amorphous SiO₂ surface bearing 4.1 OH groups per nm², trichloro(cyclopentadienyl)hafnium adsorbed, slab cell with a surface area of 1.45 nm² by transition-state theory on r²SCAN+rVV10 (remark: not checked against measurements; one patch of a glass that a learned potential made; the slab has a lower form) -> activation energy for molecular desorption from the Arrhenius equation at 250 °C 1.01 eV, log10(ν_des / s⁻¹) for desorption of the intact molecule at 250 °C 19.0, log10(k_des/s⁻¹) for molecular desorption at 150 °C 6.9, log10(k_des/s⁻¹) for molecular desorption at 250 °C 9.2, log10(k_des/s⁻¹) for molecular desorption at 350 °C 10.8, log10(k_des/s⁻¹) for molecular desorption at 450 °C 11.9
amorphous Si₃N₄, surface groups: 4.3 NH₂/nm² + 4.3 NH/nm², pyrrole adsorbed, slab cell with a surface area of 1.16 nm² by transition-state theory on ωB97M-V//r²SCAN+rVV10 (remark: not checked against measurements; one patch of a glass that a learned potential made; the slab has a lower form) -> activation energy for molecular desorption from the Arrhenius equation at 250 °C 0.70 eV, log10(k_des/s⁻¹) for molecular desorption at 150 °C 7.9, log10(k_des/s⁻¹) for molecular desorption at 250 °C 9.5, log10(k_des/s⁻¹) for molecular desorption at 350 °C 10.5, log10(k_des/s⁻¹) for molecular desorption at 450 °C 11.3